DFT results

WC run on N2 O5 Ti4 (#108) finished: hole mass (harmonic mean over directions) = 0.713 m_e
GGA-PBEsol run on O6 Te1 W1 (#143) (remark: doubtful: two programs disagree under PBEsol) finished: hole mass (harmonic mean over directions) = 4.739 m_e
GGA-PBEsol run on Ca1 Ni1 O3 (#186) finished: hole mass (harmonic mean over directions) = 3.406 m_e
vdW-DF2 run on N2 Nb1 Ta1 (#44), (001) biaxial strain, ε = -3% (remark: doubtful: the gap is so narrow that the bands may be inverted) finished: hole mass (harmonic mean over directions) = 0.825 m_e
r²SCAN run on Se8 Ti1 Zr3 (#215) (remark: doubtful) finished: hole mass (harmonic mean over directions) = 0.504 m_e
GGA-PBEsol run on Ca2 N3 Nb1 (#15), keeping the Sr₂NbN₃ lattice (remark: doubtful) finished: hole mass (harmonic mean over directions) = 1.745 m_e
r²SCAN run on IrAuS4 (P2/m), +0.75% biaxial strain in the (001) plane finished: hole mass (harmonic mean over directions) = 0.646 m_e, energy relative to the unstrained cell = 1.348 meV/atom, mean in-plane stress, positive in tension = 1.507 GPa
r²SCAN run on La1 S2 Tl1 (#166) finished: hole mass (harmonic mean over directions) = 0.435 m_e